Computed values

Compound; Space group; System; Theory; Result
ZrPt₂Si₂; P4/nmm; (100)-oriented surface, t_film = 5.8 Å; r²SCAN; work function φ 4.73 eV
Ba₇YAu₂Ga₂; Imma; large pair separation; HSE06; DOS within ~0.4 eV of EF 0.798 states/eV per atom
Eu₂O₂S; P3̄m1; (112̄0)-oriented surface, t_film = 3.8 Å; PBEsol; work function φ 4.35 eV
Sr₃Ta₂TiO₉; P3̄m1; neutral O vacancy (next to 1 Ta and 1 Ti), vs. pure elements, 30 atoms/cell; SevenNet-l3i5 (machine-learned potential); defect formation energy 5.84 eV